First-principles data

DFT (LDA) run on In2AlPAs2 (Cm) (remark: doubtful: the gap is so narrow that the bands may be inverted) finished: orientationally averaged effective hole mass (harmonic average) = 0.057 m_0
HSE06@PBE run on trigonal MgZnSe2 (P3m1, trigonal), (11-20)-oriented surface, 8.2 Å thin film finished: EA = 3.32 eV
DFT (LDA) run on tetragonal GaAlP2 (P-4m2, tetragonal), Hg_Ga defect, 1 in every 8 substituted (remark: doubtful: it includes the strain energy of another functional's geometry) finished: substitution energy E_sub = 1.77 eV
rVV10 run on orthorhombic Pb2SO (Pmc21, orthorhombic) finished: orientationally averaged effective hole mass (harmonic average) = 0.474 m_0